First-principles data

formula; space group; functional; result
hexagonal YF3; P63/mmc; r²SCAN; "ab-plane effective electron mass 3.5 m_e; electron effective mass me* along the c direction 2.6 m_e"
orthorhombic La2AgScTe5; Cmc21; r2SCAN+rVV10; "conduction-band effective mass along a 0.43 m_e; electron effective mass me* along the c direction 0.79 m_e; conduction-band effective mass along b 2.4 m_e"
monoclinic SrSiP2; C2/c; r²SCAN; "me* at 2° from a 0.31 m_e; conduction-band effective mass along b 0.32 m_e; me* (2° from c*) 0.90 m_e"
hexagonal Cr2(NH3)6(NH2)3I3; P63/mmc; r2SCAN+rVV10; "ab-plane effective electron mass 4.9 m_e; electron effective mass me* along the c direction 4.8 m_e"